{"compound": "orthorhombic VIr5", "space_group": "Cmmm", "method": "HSE06", "remark": "doubtful: it includes the strain energy of another functional's geometry", "formation energy per atom [eV/atom]": -0.39}
{"compound": "hexagonal perovskite barium nickel trioxide", "system": "Fe dopant on a Ni site (Fe_Ni), 1 in 6", "method": "HSE06", "calculated E_LUMO − E_HOMO [eV]": 2.434, "net spin magnetisation per cell [μB]": 2, "largest atomic spin magnetic moment [μB]": 1.946}
{"compound": "monoclinic Hf6Ta4AlGaC4", "space_group": "Cm", "method": "GGA-PBEsol", "average nearest-neighbor distance around Al (CN = 12) [Å]": 3.019, "average nearest-neighbor distance around Ga (CN = 12) [Å]": 3.017}
{"compound": "tetragonal Co4Ni5", "space_group": "I4/mmm", "method": "r²SCAN", "atomic volume [A^3/atom]": 10.6}
{"compound": "NbW2SnS8", "space_group": "P3m1", "method": "rVV10", "density of electronic states g(E) within roughly 0.4 eV on either side of the Fermi level [states/eV per atom]": 0.258}
{"compound": "orthorhombic RbKAuAs", "space_group": "Ama2", "system": "(110) slab, 7.3 Å film", "method": "r²SCAN", "calculated bandgap energy [eV]": 0.00}
{"compound": "orthorhombic Ca2MgS3", "space_group": "Immm", "system": "(100) slab, 11.6 Å film", "method": "PET-OMat-S+D3(BJ) (machine-learned potential)", "E_surf [J/m²]": 1.21}
{"compound": "TaMnFeSn", "space_group": "F-43m", "system": "(110) surface, 6.4 Å film", "method": "r²SCAN", "net magnetization [μB per atom]": 1.26}
{"compound": "orthorhombic Sr2Pt2SiGe5", "space_group": "Amm2", "method": "r²SCAN", "density of electronic states g(E) within roughly 0.4 eV on either side of the Fermi level [states/eV per atom]": 0.310}
{"compound": "monoclinic MgZn3SSe3", "space_group": "Cm", "system": "(010) slab, 4.0 Å film", "method": "HSE06", "calculated bandgap energy [eV]": 3.90}
{"compound": "orthorhombic Ti2MoAl3", "space_group": "Cmmm", "system": "(100) slab, 8.1 Å film", "method": "r²SCAN", "E_surf [J/m²]": 1.78}
{"compound": "monoclinic Zn10STe9", "space_group": "Cm", "method": "r²SCAN", "unit-cell parameter a [Å]": 34.94, "b lattice parameter [Å]": 4.283, "lattice constant c [Å]": 7.397, "conventional unit-cell parameter β [degrees]": 94.16}
{"compound": "monoclinic W2V4O11N", "space_group": "Cm", "method": "BLYP+U", "density of electronic states g(E) within roughly 0.4 eV on either side of the Fermi level [states/eV per atom]": 0.217, "spin polarization near the Fermi level [%]": 96.08, "largest atomic spin magnetic moment [μB]": 1.818}
{"compound": "SrPdAuAs2", "space_group": "P4/nmm", "method": "r2SCAN+rVV10", "density of electronic states g(E) within roughly 0.2 eV on either side of the Fermi level [states/eV per atom]": 0.280}
{"compound": "tetragonal HgZn2Te3", "space_group": "I-4m2", "system": "(100) slab, 8.8 Å film", "method": "MS1", "remark": "doubtful: it includes the strain energy of another functional's geometry", "E_surf [J/m²]": 0.22}
{"compound": "cubic TiMnFeAl", "space_group": "F-43m", "system": "(110) slab, 6.2 Å film", "method": "r²SCAN", "remark": "doubtful", "work function [eV]": 4.65}
{"compound": "rhombohedral CsRbO", "space_group": "R3m", "system": "(11-20) slab, 8.2 Å film", "method": "LDA", "remark": "doubtful: it includes the strain energy of another functional's geometry", "E_surf [J/m²]": 0.29}
{"compound": "tetragonal NbCuIn2", "space_group": "P4/mmm", "system": "neutral In antisite on the Nb site (In_Nb), 32-atom cell, from the pure elements", "method": "GGA-PBEsol", "formation energy E_f [eV]": 2.11}
{"compound": "tetragonal SrZn2Al2", "space_group": "I4/mmm", "system": "(100) slab, 6.3 Å film", "method": "TM", "work function [eV]": 3.56}
{"compound": "cubic Cr2Pt6B", "space_group": "Fm-3m", "system": "(111) slab, 9.2 Å film", "method": "r²SCAN", "work function [eV]": 5.48}
{"compound": "tetragonal PtAg5", "space_group": "P4/mmm", "method": "HSE06", "density of electronic states g(E) within roughly 0.4 eV on either side of the Fermi level [states/eV per atom]": 0.283}
{"compound": "rhombohedral Y2Ga3Al3", "space_group": "R-3m", "system": "(10-11) slab, 10.4 Å film", "method": "HSE06", "remark": "doubtful: it includes the strain energy of another functional's geometry", "E_surf [J/m²]": 1.05}
{"compound": "Ti2AlC MAX phase", "method": "vdW-DF-cx", "density of electronic states g(E) within roughly 0.4 eV on either side of the Fermi level [states/eV per atom]": 0.406}
{"compound": "monoclinic CaAuZn3", "space_group": "C2/c", "system": "neutral Ca vacancy (V_Ca), 30-atom cell, from the pure elements", "method": "GGA-PBEsol", "formation energy E_f [eV]": 2.58}
{"compound": "tetragonal PdFeCl4", "space_group": "I-4", "system": "Cr dopant on a Fe site (Cr_Fe), 1 in 4", "method": "TM", "calculated E_LUMO − E_HOMO [eV]": 0.000}
{"compound": "Cd7ZnSe8", "space_group": "Cm", "system": "Br substituting for Se (site 1 of 8), 1 in 16", "method": "GGA-PBEsol", "calculated largest gap near EF [eV]": 0.451, "calculated E_LUMO − E_HOMO [eV]": 0.000}
{"compound": "YPtAu2", "space_group": "I-4m2", "method": "r2SCAN+SOC", "density of electronic states g(E) within roughly 0.4 eV on either side of the Fermi level [states/eV per atom]": 0.327}
{"compound": "K2PdS2", "space_group": "Immm", "system": "(100) surface, 10.8 Å film", "method": "r2SCAN+D3(BJ)", "E_surf [J/m²]": 1.10}
{"compound": "triclinic CuAgAl2S3Te", "space_group": "P1", "method": "r²SCAN", "CBM effective mass [m_0]": 0.24}
{"compound": "AuCu2Zn", "system": "thin film exposing the (110) face, about 9 Å thick ({101} on the underlying tetragonal axes)", "method": "GGA-PBEsol", "remark": "doubtful", "density of electronic states g(E) within roughly 0.2 eV on either side of the Fermi level [states/eV per atom]": 0.314}
{"compound": "cubic BaFeO3", "space_group": "Pm-3m", "system": "Al dopant on a Fe site (Al_Fe), 1 in 7", "method": "HSE06", "remark": "doubtful: it includes the strain energy of another functional's geometry", "energy of substitution [eV]": -2.96}
{"compound": "orthorhombic In9GaPb2", "space_group": "Pmmm", "method": "GGA-PBEsol", "atomic volume [A^3/atom]": 25.9}